a-In–Ga–Zn–O with cation ratio In:Ga:Zn = 1:3:6, Zn atom (neighbours O at 1.90, 1.96, 2.03 and 2.06 Å; nearest metal Ga at 2.75 Å; 2.36 Å from the defect) at interstitial H (charge +1; as a hydroxyl; nearest metals Zn at 2.4 Å, Zn at 2.4 Å, Zn at 2.6 Å, Ga at 2.8 Å and Zn at 2.8 Å)
functional: r²SCAN
remark: not checked against measurements; a learned potential made the glass; includes a lasting rearrangement of the glass; without the cell's charged background, about 0.2 eV higher per unit of positive charge; with the core hole its sign may differ
initial-state contribution to the Zn 1s binding energy shift from the average over Zn atoms in the defect-free film: 0.14 eV
Zn 1s binding energy shift in the initial-state approximation, relative to the same atom without the defect: 0.37 eV

amorphous oxide of In and Zn in the atomic ratio 1:5, Zn atom (bonded to 4 O; 4.00 Å from the defect) at an O vacancy holding two H (charge +2; as one H on metal and a hydroxyl; the missing O was bonded to 2 In and 2 Zn; nearest metals Zn at 1.9 Å, Zn at 1.9 Å, In at 2.6 Å, In at 2.9 Å and Zn at 3.3 Å)
functional: r²SCAN
remark: not checked against measurements; a learned potential made the glass; without the cell's charged background, about 0.2 eV higher per unit of positive charge; with the core hole its sign may differ
initial-state contribution to the Zn 1s binding energy shift from the average over Zn atoms in the defect-free film: -0.08 eV
Zn 1s binding energy shift in the initial-state approximation, relative to the same atom without the defect: 0.04 eV

a-In–Ga–Zn–O with cation ratio In:Ga:Zn = 2:1:3, Zn atom (bonded to 5 O; to 4 O without the defect; 2.22 Å from the defect) at interstitial H (charge -1; as a hydroxyl; nearest metals Zn at 2.2 Å, In at 2.4 Å, In at 2.6 Å, Zn at 2.7 Å and Zn at 2.8 Å)
functional: r²SCAN
remark: not checked against measurements; a learned potential made the glass; it may ionize in a larger cell; metals trap two of the electrons, and in HSE06 such forms are almost never as stable as charge +1; without the cell's charged background, about 0.2 eV higher per unit of positive charge; with the core hole its sign may differ
initial-state contribution to the Zn 1s binding energy shift from the average over Zn atoms in the defect-free film: -0.53 eV
Zn 1s binding energy shift in the initial-state approximation, relative to the same atom without the defect: -0.24 eV

amorphous oxide of Ga and Zn in the atomic ratio 1:1, Zn atom (bonded to 4 O; 3.84 Å from the defect) at an O vacancy (charge +2; the missing O was bonded to 3 Ga; nearest metals Ga at 1.8 Å, Ga at 1.8 Å, Ga at 2.3 Å, Zn at 3.3 Å and Zn at 3.4 Å)
functional: r²SCAN
remark: not checked against measurements; a learned potential made the glass; includes a lasting rearrangement of the glass; without the cell's charged background, about 0.2 eV higher per unit of positive charge; with the core hole its sign may differ
initial-state contribution to the Zn 1s binding energy shift from the average over Zn atoms in the defect-free film: -0.34 eV
Zn 1s binding energy shift in the initial-state approximation, relative to the same atom without the defect: -0.23 eV